Crystal; System; Functional; Remark; Binding energy of the aluminum 2p core level from the Fermi energy, calibrated using one experimental line [eV]
non-crystalline Al2O3 confined between the (001) faces of two TiN electrodes; "Al atom (bonded to 4 O at 1.81 to 1.99 Å and 1 N at 1.93 Å; 2.0 Å into the amorphous Al2O3 from the electrode's outer plane) in a stack"; LAK ΔSCF on r2SCAN geometries; "atoms' shifts narrowly missed their lab check; one small model of the interface; the stack has a lower, rebuilt form; the oxide's binding energies are probably too high"; 75.51
non-crystalline HfO2 confined between the (001) faces of two Ti3AlC electrodes; "Al atom (bonded to 7 Ti at 2.73 to 2.89 Å and 2 Hf at 2.76 to 3.02 Å; in the electrode's outer plane) in a stack"; r2SCAN ΔSCF; "atoms' shifts narrowly missed their lab check; one small model of the interface; the stack's own moments are left out"; 71.63
metal-insulator-metal structure with W(110) electrodes and an amorphous Al2O3 dielectric; mean line of the regular Al atoms 3 to 5.5 Å from the metal in the amorphous Al2O3 in a stack; r2SCAN ΔSCF; "one small model of the interface; the stack has a lower, rebuilt form; the oxide's binding energies are probably too high"; 75.48